Calculated properties

Within RPBE on rescaled rev-vdW-DF2 geometries, a layer of atomic N on the Rh(111) surface (5.3 N atoms per nm²) (remark: the same calculation in rev-vdW-DF2 missed its lab check on pure metals) is found to have a mean adsorption energy per N atom (N taken from gaseous NH3 minus 3/2 H2, negative if exothermic) of 0.80 eV.
Within rev-vdW-DF2, a layer of atomic N on the Ni/Si-terminated NiSi(111) surface (axes b < a < c, 10.4 N atoms/nm²) (remark: this method missed its lab check on pure metals) is found to have a mean adsorption energy per N atom (N taken from gaseous NH3 minus 3/2 H2, negative if exothermic) of 0.19 eV.